First-principles data

LaLuAl2O6 [I-42m], +1% uniaxial strain along [110] by r²SCAN0+D4 → computed minimum direct energy gap 6.493 eV
In3Mg3Y2 [P-6m2] by LDA (remark: doubtful: it includes the strain energy of another functional's geometry) → formation enthalpy -0.07 eV atom⁻¹
CrFePt2 [P4/mmm] by r2SCAN (remark: doubtful: it includes the strain energy of another functional's geometry) → formation enthalpy -0.31 eV atom⁻¹
CdMnSeTe [Cm], under uniaxial strain of +1.5% in the [100] direction by LDA → highest spin moment of any atom 4.183 Bohr magnetons
Sr5MgV3O12 [P31m] by r2SCAN → highest spin moment of any atom 0.990 Bohr magnetons
PdFe [P-6m2] by BLYP → computed band gap 0.00 eV
BiLi2NbO6 [R3] by PBEsol → unit-cell edge length a 5.349 Å, c lattice constant 14.31 Å, mass per unit volume 5.786 g/cm3, mean NN distance 2.016 Å
SnHgS2 [P-6m2] by LDA (remark: doubtful: the gap is so narrow that the bands may be crossed or inverted) → computed minimum direct energy gap 0.073 eV
BeO4Te [I-4], [100], [001] shear strain component = +5.4% by PBEsol → computed band gap 2.72 eV
InGa2AuSb4 [Pmm2] by r2SCAN → V/N 30.3 Å3/atom
GeO8Si3 [P3] by PBE0@PBE → computed minimum direct energy gap 7.467 eV
3R-molybdenum(IV) sulfide, (0001) plane strained biaxially by +1% by PBE+D3(BJ) (remark: doubtful) → m_e* 0.67 m_e [experiment: MoS2 (P63/mmc): electron mass 0.85 m_e (approximate, electron-doped surface layer, density of order 1e13 cm-2, ARPES)]
InN7Sc6 [R-3m], at a pressure of 4 GPa by optB88-vdW → V/N 11.5 Å3/atom
Cd2HgS3 [I-4m2], -1% biaxial strain in the (001) plane by r2SCAN → strain-induced change in total energy 0.832 meV atom⁻¹, half-trace of the in-plane stress tensor (compression negative) -0.452 GPa
aluminium niobate [I41/a], at a pressure of 5 GPa by optB88-vdW → computed band gap 2.93 eV
O8TiZr3 [C222], (100) in-plane biaxial strain of -2.25%, no out-of-plane cell relaxation by PBE → computed band gap 3.07 eV
GeO4Si [C2], (001) plane strained biaxially by -0.8% by LDA → strain-induced change in total energy 0.610 meV atom⁻¹, half-trace of the in-plane stress tensor (compression negative) -0.503 GPa
W4Mo3 [C2/m], +0.75% uniaxial strain along [001] by PBEsol → N(E) within ~0.2 eV of E_F 0.535 states/eV per atom, strain-induced change in total energy 0.791 meV atom⁻¹, tension-positive uniaxial stress 2.449 GPa
BiSb5Te9, isolated sheet, uniaxial Δa/a_0 = +2%, with a the shortest lattice vector by PBE → computed minimum direct energy gap 0.835 eV
Mo2Se3Te [P3m1], under uniaxial strain of +2.4% in the [11-20] direction by SevenNet-l3i5+D3(BJ) (machine-learned potential) → strain-induced change in total energy 3.333 meV atom⁻¹, tension-positive uniaxial stress 2.088 GPa
O6SnSr2Ti [P4/mmm] by rigid-ion Morse (force field) → elastic stiffness constant C44 104.0 GPa
HfO8TiZr2 [I-42m], under uniaxial strain of -0.75% in the [001] direction by PET-OMat-S (machine-learned potential) → strain-induced change in total energy 0.486 meV atom⁻¹, tension-positive uniaxial stress -1.913 GPa
AlCu2InO4 [P-3m1] by r²SCAN+D3(BJ) → arithmetic mean of the Voigt and Reuss shear moduli 52.44 GPa, Hill Young's modulus E_H 141.9 GPa, elastic stiffness constant C11 216.6 GPa, elastic stiffness constant C12 92.48 GPa, elastic stiffness constant C13 112.8 GPa
InBSb2 [P-4m2] by PBEsol → incompressibility 62 GPa